With r²SCAN, we obtain for hexagonal Na3Cu7S7 (space group P-6m2) a net moment of 0.00 μB/atom.
Calculations on tetragonal Ni5Ge2B (space group I4/mcm) with GGA-PBE yield a net moment of 0.00 μB/atom.
Calculations on hexagonal Pd2Si (space group P-62m) with r²SCAN yield a net moment of 0.00 μB/atom.
With HSE, we obtain for tetragonal NaMn4O8 (space group P42/m) a net moment of 0.00 μB/atom.
Calculations on tetragonal PdF4 (space group I-4) with r²SCAN yield a net moment of 0.00 μB/atom.
With r2SCAN+rVV10, we obtain for CsRb3F4 (space group Pm-3m) a net moment of 0.00 μB/atom.
With r2SCAN+D4, we obtain for monoclinic C2H5SBr (space group P21) a net moment of 0.00 μB/atom.
With r²SCAN, we obtain for FeRh3 (space group I4/mmm) a net moment of 0.00 μB/atom.